Computed values

Compound & Space group & Theory & Result \\
\hline
Ti$_{2}$CoAl$_{3}$ & P6$_{3}$/mmc, hexagonal & r2SCAN & log-log slope of magnetic moment versus volume 1.33; bulk modulus −V(∂P/∂V) 135 GPa \\
CuNbSe$_{2}$ & P2$_{1}$/m, monoclinic & r2SCAN & Cu 3d PDOS per atom integrated over occupied states 9.7; occupied Cu 3d band center relative to the Fermi level -2.84 eV; Nb 4d PDOS per atom integrated over occupied states 4.2; occupied Nb 4d band center relative to the Fermi level -2.65 eV; Se 4p PDOS per atom integrated over occupied states 4.5; occupied Se 4p band center relative to the Fermi level -3.98 eV \\
Mg$_{2}$NbMoO$_{6}$ & R3, rhombohedral & r²SCAN+U & antiferromagnetic transition temperature 19 K; mean-field ordering temperature 25 K; Curie–Weiss temperature -24 K; spin wave (SW) bandwidth W$_{SW}$ 4.4 meV; largest spin-wave velocity 3.0 km/s; magnon velocity (minimum) 1.7 km/s \\
Fe$_{3}$Pt & R$\bar{3}$m, rhombohedral & r2SCAN & nearest-neighbour Fe–Fe distance 2.55 Å; Fe–Pt nearest-neighbor distance 2.55 Å \\